Calculated properties

According to HSE06 (relaxed in HSE06), oxygen vacancy in amorphous In–Ga–Zn–O (In:Ga:Zn = 2:1:1) (171-atom sample no. 1, Fermi level at the conduction band minimum, against ½O2) (remark: a learned potential made the glass; not checked against measurements; corrected for the glass's own relaxation) has a formation energy at the most stable site (charge +2) of 2.17 eV.
According to DD-PBE0, oxygen vacancy in amorphous In–Ga–Zn–O (In:Ga:Zn = 3:2:1) (174-atom sample no. 2, Fermi level at the conduction band minimum, against ½O2) (remark: a learned potential made the glass; not checked against measurements) has a formation energy at the most stable site (charge 0) of 1.57 eV.